We ran B3LYP-D4/C-PCM on the first transition state of the Si-N bond-breaking wet-etch reaction of Si(NH<sub>2</sub>)<sub>2</sub>(OH)-NHSiH<sub>3</sub> (SiN_x cluster model) with aqueous HF<sub>2</sub>⁻ (4 further explicit waters, etchant at 1 mol/L, associative path; at this point: Si-F forms) and found that its internuclear distance of the scissile Si–N bond to the leaving group is 1.704 Å, its magnitude of the unstable-mode frequency is 143 cm-1, its silicon–fluorine separation along the forming bond is 2.375 Å and its angle of the bond being formed to the leaving-group bond is 79 deg.
We ran B3LYP-D4/C-PCM on the second transition state in the aqueous cleavage of the Si-N bond of Si(NH2)(OH)2-NH2 (a cluster model of silicon nitride) by two HF (3 further explicit waters, etchant at 1 mol/L, its parts already together, associative path; at this point: 2 H transfers) and found that its internuclear distance of the scissile Si–N bond to the leaving group is 1.967 Å and its magnitude of the unstable-mode frequency is 848 cm-1.
When the second saddle point along the path for aqueous-phase Si–N cleavage by H<sub>2</sub>F<sub>3</sub>⁻ in a Si(NHSiH<sub>3</sub>)(NH<sub>2</sub>)<sub>2</sub>–NHSiH<sub>3</sub> cluster representing silicon nitride (3 further explicit waters, etchant at 1 mol/L, associative path; at this point: 2 H transfers) is calculated with B3LYP-D4/C-PCM, the internuclear distance of the scissile Si–N bond to the leaving group is 1.726 Å and the magnitude of the unstable-mode frequency is 1015 cm-1.
When the second intermediate in the aqueous cleavage of the Si-N bond of SiCl(OH)2-NHSiH3 (a cluster model of nitride with leftover Cl) by two HF (3 further explicit waters, etchant at 1 mol/L, its parts already together, associative path; at this point: adduct) is calculated with B3LYP-D4/C-PCM, the internuclear distance of the scissile Si–N bond to the leaving group is 1.898 Å, the Si-F bond length (entering group) is 1.628 Å and the ∠(new bond, bond to LG) is 90 deg.
When the second transition state in the aqueous cleavage of the Si-N bond of Si(OH)2F-NHSiH3 (a cluster model of silicon nitride) by two HF (3 further explicit waters, etchant at 1 mol/L, its parts already together, associative path; at this point: Si-N breaks) is calculated with B3LYP-D4/C-PCM, the internuclear distance of the scissile Si–N bond to the leaving group is 2.366 Å and the magnitude of the unstable-mode frequency is 154 cm-1.
We ran B3LYP-D4/C-PCM on the third intermediate in the aqueous cleavage of the Si-N bond of Si(NH2)F2-N(SiH3)2 (a cluster model of silicon nitride) by HF with H3PO4 (3 further explicit waters, etchant at 1 mol/L, its parts already together, associative path; at this point: adduct) and found that its internuclear distance of the scissile Si–N bond to the leaving group is 1.973 Å, its Si-O bond length (entering group) is 1.740 Å and its ∠(new bond, bond to LG) is 92 deg.
We ran B3LYP-D4/C-PCM on the second intermediate of Si–N bond hydrolysis assisted by H<sub>3</sub>PO<sub>4</sub> in SiF<sub>3</sub>–N(CH<sub>3</sub>)SiH<sub>3</sub> (SiCN cluster model) in aqueous solution (3 further explicit waters, etchant at 1 mol/L, associative path; at this point: adduct) and found that its internuclear distance of the scissile Si–N bond to the leaving group is 1.935 Å, its Si-O bond length (entering group) is 1.662 Å and its ∠(new bond, bond to LG) is 86 deg.
When the first transition state for wet F⁻ etching of the Si-N bond in SiF<sub>3</sub>-NHSiH<sub>3</sub>, a cluster model of Si3N4, in water (6 further explicit waters, etchant at 1 mol/L, associative path; at this point: Si-F forms) is calculated with B3LYP-D4/C-PCM, the internuclear distance of the scissile Si–N bond to the leaving group is 1.661 Å, the magnitude of the unstable-mode frequency is 36 cm-1, the silicon–fluorine separation along the forming bond is 3.209 Å and the angle of the bond being formed to the leaving-group bond is 62 deg.
When the third transition state in the aqueous cleavage of the Si-N bond of SiF<sub>3</sub>-N(SiH<sub>3</sub>)<sub>2</sub> (a cluster model of silicon nitride) by acid hydrolysis with H<sub>3</sub>O⁺ (6 further explicit waters, etchant at 1 mol/L, associative path; at this point: H transfer) is calculated with B3LYP-D4/C-PCM, the internuclear distance of the scissile Si–N bond to the leaving group is 1.818 Å and the magnitude of the unstable-mode frequency is 1020 cm-1.
When the first transition state in aqueous cleavage of the Si-N bond of Si(NHSiH<sub>3</sub>)(OH)<sub>2</sub>-NHSiH<sub>3</sub> (cluster model of silicon nitride) by HF with H<sub>3</sub>PO<sub>4</sub> (3 further explicit waters, etchant at 1 mol/L, its parts already together, associative path; at this point: Si-F forms and H transfer) is calculated with B3LYP-D4/C-PCM, the internuclear distance of the scissile Si–N bond to the leaving group is 1.855 Å, the magnitude of the unstable-mode frequency is 173 cm-1, the silicon–fluorine separation along the forming bond is 2.438 Å and the angle of the bond being formed to the leaving-group bond is 171 deg.
We ran B3LYP-D4/C-PCM on the second intermediate in the aqueous cleavage of the Si-N bond of Si(CH3)2(NH2)-NHSiH3 (a cluster model of SiCN) by HF with HCl (3 further explicit waters, etchant at 1 mol/L, its parts already together, associative path; at this point: adduct) and found that its internuclear distance of the scissile Si–N bond to the leaving group is 1.988 Å, its Si-F bond length (entering group) is 1.670 Å and its ∠(new bond, bond to LG) is 85 deg.
We ran B3LYP-D4/C-PCM on the third transition state in the aqueous cleavage of the Si-N bond of Si(NH2)(OH)2-N(SiH3)2 (a cluster model of silicon nitride) by two HF (3 further explicit waters, etchant at 1 mol/L, its parts already together, associative path; at this point: 2 H transfers) and found that its internuclear distance of the scissile Si–N bond to the leaving group is 1.838 Å and its magnitude of the unstable-mode frequency is 629 cm-1.
We ran B3LYP-D4/C-PCM on the seventh transition state in the aqueous cleavage of the Si-N bond of Si(OSiH3)(NH2)2-NHSiH3 (a cluster model of silicon oxynitride) by H3PO4 with H3O⁺ (3 further explicit waters, etchant at 1 mol/L, its parts already together, associative path; at this point: Si-N breaks) and found that its internuclear distance of the scissile Si–N bond to the leaving group is 2.924 Å and its magnitude of the unstable-mode frequency is 73 cm-1.
When the first TS of aqueous Si–N scission in the silicon nitride cluster model Si(NH<sub>2</sub>)<sub>2</sub>(OH)–N(SiH<sub>3</sub>)<sub>2</sub> by H<sub>3</sub>PO<sub>4</sub> with H<sub>3</sub>O⁺ (3 further explicit waters, etchant at 1 mol/L, its parts already together, associative path; at this point: Si-O forms) is calculated with B3LYP-D4/C-PCM, the internuclear distance of the scissile Si–N bond to the leaving group is 1.719 Å, the magnitude of the unstable-mode frequency is 86 cm-1, the silicon–oxygen separation along the forming bond is 2.337 Å and the angle of the bond being formed to the leaving-group bond is 86 deg.
When the reactant complex of the gas-phase ligand exchange W((CH3)3CN)2(N(CH3)2)2 + SiH2Cl2 → W((CH3)3CN)2(N(CH3)2)Cl + SiH2ClN(CH3)2 (total electron spin 0) is calculated with ωB97X-D3(BJ), the separation of the silicon and nitrogen atoms between which the reaction forms a bond is 2.02 Å and the MBO of the Si–N bond that forms in the reaction is 0.60.
When the fourth intermediate in the aqueous cleavage of the Si-N bond of SiF3-NHSiF3 (a cluster model of silicon nitride) by HF2⁻ (3 further explicit waters, etchant at 1 mol/L, associative path; at this point: adduct) is calculated with B3LYP-D4/C-PCM (remark: a structure keeps a stray imaginary mode), the internuclear distance of the scissile Si–N bond to the leaving group is 2.055 Å, the Si-O bond length (entering group) is 1.769 Å and the ∠(new bond, bond to LG) is 88 deg.
We ran B3LYP-D4/C-PCM on the intermediate in the aqueous cleavage of the Si-N bond of Si(OH)3-NHSi(OH)3 (a cluster model of silicon nitride) by HF with H3PO4 (3 further explicit waters, etchant at 1 mol/L, its parts already together, associative path; at this point: adduct) and found that its internuclear distance of the scissile Si–N bond to the leaving group is 2.028 Å, its Si-F bond length (entering group) is 1.747 Å and its ∠(new bond, bond to LG) is 174 deg.
When the fifth intermediate in the aqueous cleavage of the Si-N bond of Si(NH2)2(OH)-NHSiH3 (a cluster model of silicon nitride) by OH⁻ (4 further explicit waters, etchant at 1 mol/L, associative path; at this point: adduct) is calculated with B3LYP-D4/C-PCM, the internuclear distance of the scissile Si–N bond to the leaving group is 2.144 Å.
We ran B3LYP-D4/C-PCM on the intermediate in the aqueous cleavage of the Si-N bond of SiH3-NHSiH3 (a cluster model of hydrogen-rich nitride or polysilazane) by H3PO4 (3 further explicit waters, etchant at 1 mol/L, associative path; at this point: adduct) and found that its internuclear distance of the scissile Si–N bond to the leaving group is 2.175 Å, its Si-O bond length (entering group) is 1.809 Å and its ∠(new bond, bond to LG) is 177 deg.
When the second intermediate in the aqueous cleavage of the Si-N bond of SiH(OH)2-NHSiH3 (a cluster model of silicon nitride) by HF2⁻ with NH4⁺ (3 further explicit waters, etchant at 1 mol/L, its parts already together, associative path; at this point: adduct) is calculated with B3LYP-D4/C-PCM, the internuclear distance of the scissile Si–N bond to the leaving group is 2.031 Å, the Si-F bond length (entering group) is 1.710 Å and the ∠(new bond, bond to LG) is 178 deg.
We ran B3LYP-D4/C-PCM on the first transition state in the aqueous cleavage of the Si-N bond of Si(OH)3-NH2 (a cluster model of silicon nitride) by HF (2 further explicit waters, etchant at 1 mol/L, associative path; at this point: Si-F forms) and found that its internuclear distance of the scissile Si–N bond to the leaving group is 1.846 Å, its magnitude of the unstable-mode frequency is 106 cm-1, its silicon–fluorine separation along the forming bond is 2.569 Å and its angle of the bond being formed to the leaving-group bond is 171 deg.
We ran B3LYP-D4/C-PCM on TS4 of Si-N bond breaking in Si(CH<sub>3</sub>)<sub>2</sub>(NH<sub>2</sub>)-NHSiH<sub>3</sub> (SiCN cluster model) by the H<sub>2</sub>F<sub>3</sub>⁻ anion in water (3 further explicit waters, etchant at 1 mol/L, associative path; at this point: Si-N breaks) and found that its internuclear distance of the scissile Si–N bond to the leaving group is 2.485 Å and its magnitude of the unstable-mode frequency is 94 cm-1.